When C substituting for N in MoN (space group P63/mmc) (1 in 16) is calculated with DFT-PBEsol, the lattice parameter along the a axis is 2.837 Å, the c lattice constant is 11.30 Å, the doped-site bond distance d_avg, averaged over the 6 nearest neighbours is 2.151 Å and the change in average atomic volume is 0.229 %.

When HfZr2CN2 (space group I4mm) is calculated with DFT-PBE, the lattice parameter along the a axis is 3.257 Å, the c lattice constant is 13.91 Å, the density ρ is 9.027 g/cm3, the nearest-neighbor distance averaged over all atoms is 2.286 Å and the minimum distance between any two atoms is 2.255 Å.

When Ge3Si3N8 (space group Imm2) is calculated with DFT-PBEsol, the lattice parameter along the a axis is 5.636 Å, the lattice constant b is 5.660 Å and the c lattice constant is 7.992 Å.

When Zn3S2Se (space group P3m1) is calculated with DFT-PBE, the lattice parameter along the a axis is 3.916 Å and the c lattice constant is 19.22 Å.

When TiSSe (space group P-3m1) is calculated with r2SCAN+D3(BJ), the lattice parameter along the a axis is 3.466 Å and the c lattice constant is 11.74 Å.

We ran DFT-PBEsol on NbW2Mo2 (space group Fmmm) and found that its lattice parameter along the a axis is 3.163 Å, its lattice constant b is 4.481 Å, its c lattice constant is 22.35 Å, its density ρ is 13.68 g/cm3, its nearest-neighbor distance averaged over all atoms is 2.715 Å and its minimum distance between any two atoms is 2.708 Å.

When MoSiC2 (space group P-4m2) is calculated with DFT-PBEsol, the lattice parameter along the a axis is 3.119 Å and the c lattice constant is 4.779 Å.

We ran DFT-r2SCAN on Se substituting for Sb in In3P2Sb (space group P3m1) (1 in 4) and found that its lattice parameter along the a axis is 4.323 Å, its c lattice constant is 10.60 Å, its doped-site bond distance d_avg, averaged over the 4 nearest neighbours is 2.758 Å and its change in average atomic volume is -0.533 %.

When Al4CuCo2Ir (space group R-3m) is calculated with DFT-PBEsol, the lattice parameter along the a axis is 4.109 Å and the c lattice constant is 20.14 Å.

When Sb replacing In (Sb_In) in In3La (space group Pm-3m) (4.17% Sb) is calculated with DFT-PBE, the lattice parameter along the a axis is 4.798 Å, the doped-site bond distance d_avg, averaged over the 12 nearest neighbours is 3.411 Å and the change in average atomic volume is 0.158 %.

We ran DFT (LDA) on Sn replacing As (Sn_As) in Si3As4 (space group P-43m) (1 in 16) and found that its lattice parameter along the a axis is 5.282 Å, its doped-site bond distance d_avg, averaged over the 3 nearest neighbours is 2.576 Å and its change in average atomic volume is 1.578 %.

We ran PBE+D3(BJ) on P replacing S (P_S) (next to 3 W) in MoWS4 (space group P-6m2) (1 in 16) and found that its lattice parameter along the a axis is 3.162 Å, its c lattice constant is 11.90 Å, its doped-site bond distance d_avg, averaged over the 3 nearest neighbours is 2.417 Å and its change in average atomic volume is -0.945 %.

When Se replacing P (Se_P) (next to 3 Mn and 6 Ni) in NiMnP (space group P-62m) (16.7% Se) is calculated with DFT-PBEsol, the lattice parameter along the a axis is 5.827 Å, the c lattice constant is 3.439 Å, the doped-site bond distance d_avg, averaged over the 9 nearest neighbours is 2.353 Å and the change in average atomic volume is 2.625 %.

When Zn3CaSe4 (space group Amm2) is calculated with DFT-PBE, the lattice parameter along the a axis is 4.187 Å, the lattice constant b is 10.10 Å, the c lattice constant is 10.47 Å, the density ρ is 4.140 g/cm3, the nearest-neighbor distance averaged over all atoms is 2.516 Å and the minimum distance between any two atoms is 2.452 Å.

When TaSiAs (space group P4/nmm) is calculated with DFT-r2SCAN, the lattice parameter along the a axis is 3.501 Å and the c lattice constant is 7.876 Å. Experimentally, it has a = 3.499, c = 7.857 Å (tetragonal).

When zinc-blende BeSe (space group F-43m) is calculated with DFT-PBEsol, the lattice parameter along the a axis is 5.142 Å. Measurements on it find a = 5.139 Å (sphalerite, 298 K).